Computed values

Within r²SCAN, LiScAuIn (F-43m) is found to have an electron band mass of 0.69 m0.